Calculated properties

Ti<sub>4</sub>NiAg in #123, under biaxial strain of -2% in the (110) plane by PET-OMat-S (machine-learned potential) => energy difference ΔE with respect to the unstrained lattice 7.438 meV atom⁻¹, average of the two in-plane principal stresses (tension taken as positive) -3.748 GPa
Fe<sub>7</sub>Co<sub>5</sub>PdNi in #99 by N12 (remark: doubtful: it includes the strain energy of another functional's geometry) => ΔH<sub>f</sub> 0.02 eV atom⁻¹
InSnP in #107 by PET-OMat-S (machine-learned potential) => cell volume per atom 24.3 Å³ per atom
ordered Cu<sub>4</sub>Sn<sub>0.5</sub>Ge<sub>0.5</sub> in #89, uniaxially strained by +1% along [110] by r2SCAN => cell volume per atom 14.1 Å³ per atom
TiNiAl<sub>3</sub> in #156, at the lattice parameters of TiAgAl<sub>3</sub> by r2SCAN => nearest-neighbor distance averaged over all atoms 2.638 Å, average distance from the Ni site to its 11 nearest neighbors 2.746 Å
Mn<sub>2</sub>CoGe in #123, under biaxial strain of -3% in the (001) plane by PBEsol+SOC => density of states within about 0.2 eV of the Fermi energy 1.018 states/eV per atom, maximum atom-resolved spin moment 2.045 μ_B, maximum absolute site-resolved orbital moment m<sub>orb</sub> 0.033 μ_B
Y<sub>2</sub>Ga<sub>2</sub>Se in #166 by HSE06 (remark: doubtful: it includes the strain energy of another functional's geometry) => ΔH<sub>f</sub> -1.32 eV atom⁻¹
Ni<sub>3</sub>Ag<sub>2</sub>Al in #12 by r2SCAN => D<sub>calc</sub> 8.868 g/cm³, nearest-neighbor distance averaged over all atoms 2.532 Å, length of lattice vector a 7.164 Å, unit-cell parameter b 4.230 Å, c-axis lattice parameter 5.178 Å, angle between the a and c axes of the conventional cell 91.87 degrees
Ti2Mo2C3N in R-3m by PBEsol => frequency of the lowest Γ-point optical mode (negative values denote imaginary frequencies) 101.0 1/cm
W<sub>2</sub>Ir<sub>4</sub>CuNi in #129, under biaxial strain of +1.5% in the (001) plane by r2SCAN => cell volume per atom 14.1 Å³ per atom
TaW2Pt in Fm-3m by EAM (force field) => cell volume per atom 16.7 Å³ per atom
Ruddlesden–Popper Sr<sub>3</sub>V<sub>2</sub>O<sub>7</sub> in #139 by PBEsol => density of states within about 0.4 eV of the Fermi energy 0.301 states/eV per atom, DOS spin polarization near E<sub>F</sub> 1.96 %, maximum atom-resolved spin moment 0.044 μ_B